Computed values

Ti₄HfN₅ (I4/m) / rSCAN / N(E) within ~0.2 eV of EF: 0.439 states/eV per atom
SnSe, freestanding sheet / DFT (LDA) / theoretical minimum direct energy gap: 2.402 eV
ZrHfGe₂O₈ (P2) / MACE-MPA-0 (machine-learned potential) / atomic volume: 12.6 Å³ per atom
BiPtRhCd (F4̄3m) / DFT-PBEsol / ρ: 14.18 g/cc / ⟨dNN⟩: 2.867 Å / cell parameter a: 6.620 Å / Cd-site bond length averaged over the 8 nearest neighbours: 2.867 Å
In₃NPAs (P3m1) / DFT-r2SCAN / N(E) within ~0.2 eV of EF: 0.098 states/eV per atom
VMnO₃ (R3̄) / DFT-PBE / ρ: 4.955 g/cc / ⟨dNN⟩: 1.916 Å / cell parameter a: 5.020 Å / c-axis length: 14.18 Å / V-site bond length averaged over the 6 nearest neighbours: 1.968 Å
NiAs-type BiNi / SevenNet-l3i5 (machine-learned potential) / atomic volume: 19.8 Å³ per atom
Ba2LaNbO6 (Fm-3m) / DFT-PBE (remark: doubtful: it includes the strain energy of another functional's geometry) / enthalpy of formation: -3.10 eV/atom
MoHfS₄ (C2/m) / PBE+D3(BJ) / N(E) within ~0.2 eV of EF: 0.566 states/eV per atom
Ni₂LuB₂C (I4/mmm) / DFT (LDA) / N(E) within ~0.2 eV of EF: 0.487 states/eV per atom
NbPbO₃ (Pm3̄m) / DFT-PBEsol / N(E) within ~0.2 eV of EF: 0.398 states/eV per atom
MoO3, sheet, +2% biaxial strain in its plane / DFT-PBEsol / ⟨dNN⟩: 1.766 Å / separation of the outermost nuclei along the surface normal: 6.143 Å / shortest Mo nearest-neighbour distance: 1.674 Å
Al₂Ta₅TiC₄ (P3m1), -2.4% uniaxial strain along [11-20] / DFT-PBEsol / N(E) within ~0.4 eV of EF: 0.274 states/eV per atom
PtSnS₄ (P2/m) / LDA (VWN) / directionally averaged hole effective mass (harmonic mean): 0.450 m₀
NbHfCN (R3m), +1.5% uniaxial strain along [1-100] / CHGNet 0.3.0 (machine-learned potential) / atomic volume: 11.7 Å³ per atom
Sc₃SbTe₆ (R3m) / r2SCAN+D3(BJ) / enthalpy of formation: -1.08 eV/atom
Pt3Pd2Ni3Si4 (Pm), +1.5% uniaxial strain along [001] / DFT-PBE / N(E) within ~0.4 eV of EF: 0.215 states/eV per atom / strain energy: 1.469 meV per atom / uniaxial stress (+ tensile, − compressive): 2.297 GPa
PbZn₂GeO₆ (R3) / DFT-PBEsol / atomic volume: 11.0 Å³ per atom
AlGaInN₃ (Cm), -2.4% biaxial strain in the (010) plane / DFT-PBE / average electron effective mass: 0.17 m₀
Al₂NP (R3m), -0.75% biaxial strain in the (0001) plane / PET-MAD-S 1.6 (machine-learned potential) / strain energy: 1.220 meV per atom / average in-plane stress (σxx + σyy)/2 (tensile > 0): -1.771 GPa
TiHfGe₂ (P2₁/m) / DFT-PBEsol / ρ: 9.182 g/cc / ⟨dNN⟩: 2.612 Å / cell parameter a: 5.207 Å / unit-cell parameter b: 3.803 Å / c-axis length: 6.787 Å / conventional unit cell angle β: 90.47 °
AuCl, freestanding sheet, +0.5% biaxial strain in its plane / DFT-PBE / directionally averaged hole effective mass (harmonic mean): 0.561 m₀
BaCa2Sn3O9 (P4/mmm), on the lattice of BaSr2Sn3O9 / vdW-DF-cx / directionally averaged hole effective mass (harmonic mean): 1.528 m₀
GaAgPtCd (F4̄3m) / MACE-MPA-0 (machine-learned potential) / elastic stiffness coefficient c11: 83.86 GPa / elastic stiffness coefficient c12: 112.8 GPa / elastic stiffness coefficient c44: -7.89 GPa